Computed values

Calculations on MgHg2SSe2 (010) (Cmc2_1) (film thickness 7.3 Å) with HSE12s yield an ionization potential of 6.31 eV.

With HSE06 hybrid DFT, we obtain for LaPdGa (P-6m2) a density of states within about 0.4 eV of the Fermi level of 0.615 states/eV per atom.

With HSE06+D3(BJ), we obtain for a neutral V_{Te} center (site 6 of 9) in Sc2Bi3SbTe9 (P1) (periodic cell with 30 atoms) a theoretical widest gap near the Fermi level of 0.691 eV and a theoretical gap between filled and empty levels of 0.691 eV.

With DFT-LDA, we obtain for an Au_{Ti} center in B11 TiAg (substituted fraction x = 1/16) (remark: doubtful: it includes the strain energy of another functional's geometry) a substitution energy of 0.18 eV.

Calculations on La2I5 (010) (P2_1/m) (film thickness 8.6 Å) with r2SCAN meta-GGA yield an ionization potential of 3.65 eV.

Calculations on RbNiBr3 (11-20) (P6_3/mmc) (film thickness 10.9 Å) with HSE06 hybrid DFT (remark: not the ground state) yield an ionization potential of 6.68 eV.

With DFT-LDA, we obtain for a neutral V_{Al} center (next to 6 Al, 2 Nb and 4 Ti) in Ti3Nb3Al10 (Cmmm) (32-atom supercell, elemental reference states) (remark: doubtful: it includes the strain energy of another functional's geometry) a formation energy of 2.64 eV.

With vdW-DF3-opt2, we obtain for Se substituting for S (site 2 of 3) in Pb2STe (P1) (1 in 6) a theoretical widest gap near the Fermi level of 0.544 eV and a theoretical gap between filled and empty levels of 0.544 eV.

Calculations on antiperovskite La3InO (Pm-3m) with HSE06 hybrid DFT yield a density of states within about 0.4 eV of the Fermi level of 0.513 states/eV per atom.

With r2SCAN+D3(BJ), we obtain for a Se_{Te} center in V2Te (P4/nmm) (substituted fraction x = 1/8) a lattice constant a of 3.199 Å, a lattice constant c of 10.35 Å, a mean distance from the doped site to its 9 nearest neighbours of 2.842 Å and a change in volume per atom of -1.062 %.

Calculations on Ag3Al (100) (C2/m) (film thickness 6.0 Å) with HSE06 hybrid DFT (remark: doubtful: it includes the strain energy of another functional's geometry) yield a surface energy of 0.99 J/m2.

With mBEEF, we obtain for La3Zn2Ga (100) (Cmmm) (film thickness 10.5 Å) a density of states within about 0.2 eV of the Fermi level of 0.829 states/eV per atom.

Calculations on a neutral V_{Fe} center in HfRuFeGa (F-43m) (32-atom supercell, elemental reference states) with PET-OMat-S (machine-learned potential) yield a formation energy of 0.30 eV.

With HISS, we obtain for MgAg3ZnGa (P2_1/m) a density of states within about 0.4 eV of the Fermi level of 0.208 states/eV per atom.

With HSEsol, we obtain for PtSbSe (010) (Pmn2_1) (film thickness 20.7 Å) (remark: doubtful: it includes the strain energy of another functional's geometry) a surface energy of 1.38 J/m2.

Calculations on a sheet of In2SiS2Se (P-1) (number of layers: 2) with rVV10 yield an electron effective mass of 0.55 m_e.

Calculations on Sc6ZnTe2 (P-62m) with HISS yield a theoretical band gap of 0.00 eV.

Calculations on BaSr4Au2O8 (I4/mmm) with DFT (PBEsol) yield an energy of mixing from Ba5Au2O8 and Sr5Au2O8 in the I4/mmm structure of -7.116 meV/atom.

Calculations on a Cd_{In} center in Rh2PtIn (P4/mmm) (substituted fraction x = 1/8) with MACE-MPA-0 (machine-learned potential) yield a substitution energy of 1.00 eV.

Calculations on an Au_{Mo} center in MoAl5 (P6_322) (substituted fraction x = 1/8) with DFT (PBEsol) yield a density of states within about 0.4 eV of the Fermi level of 0.243 states/eV per atom.

With HSE06 hybrid DFT, we obtain for Mg3PdAu (010) (Cmcm) (film thickness 7.9 Å) (remark: doubtful) a work function of 3.24 eV.

Calculations on AgP2F12 (P-1) with rVV10 yield a shear modulus (Hill average) of 7.95 GPa, a Young's modulus (Hill average) of 20.97 GPa and a Poisson's ratio (Hill average) of 0.320.

With PBEsol+U, we obtain for the (100) surface of AgZnVO4 (I-4) (5.1 Å film) (remark: doubtful: it includes the strain energy of another functional's geometry) a surface energy of 0.55 J/m2.

Calculations on Nb substituting for Si in beta-Si3N4 (P63/m) (16.7% Nb) with PBEsol+DMFT yield a largest lasting moment of a d shell in the paramagnet of 0.146 μB and a largest instantaneous moment of a d shell of 1.543 μB.

Calculations on RaCoO6At (P312) with HSE06 hybrid DFT yield a theoretical band gap of 2.56 eV.

Calculations on LaScBi2O6 (R3) with HSE06 hybrid DFT yield a lattice constant a of 6.061 Å and a lattice constant c of 15.10 Å.

With DFT (PBEsol), we obtain for Au4Cu2Zn3 (001) (C2/m) (film thickness 11.8 Å) (remark: doubtful: the k-mesh, or the interpolation on it, may be too coarse) a density of states within about 0.2 eV of the Fermi level of 0.269 states/eV per atom.

Calculations on ordered In2S1.5Se1.5 (100) (C2) (film thickness 9.8 Å) with HSEsol yield an ionization potential of 6.38 eV.

Calculations on SrSbO2Cl (Cmcm) with HSE12 yield a theoretical band gap of 4.50 eV.

Calculations on Ba2Y2Bi2S (100) (I4/mmm) (film thickness 7.7 Å) with PET-OMat-S (machine-learned potential) yield a surface energy of 0.47 J/m2.

With DFT (PBEsol), we obtain for Ba8SiGeBr8 (P-1) (remark: doubtful: the gap is so narrow that the bands may be inverted) a hole mass (harmonic mean over directions) of 0.714 m_e.

With DFT (PBEsol), we obtain for Ge8Se2TeS5 (Cm) a median energy of the optical transitions of 1.697 eV and an energy of mixing from Ge4SeTe3 and Ge4SeS3 in the Pm structure of 22.09 meV/atom.